Ge(100)-(2×1) with one Cl on each dimer atom and adsorbed B₂H₆, molecular adsorption, coverage 0.78 nm⁻² by r²SCAN+rVV10 => smallest interatomic distance between non-bonded adsorbate B and surface Cl atoms 3.38 Å, largest Δr(B–H) upon adsorption 0.002 Å
Si(100)-(2×1) with one Cl on each dimer atom and adsorbed BCl₃, molecular adsorption, coverage 0.85 nm⁻² by r²SCAN+rVV10 => smallest interatomic distance between non-bonded adsorbate B and surface Cl atoms 3.33 Å, largest Δr(B–Cl) upon adsorption 0.003 Å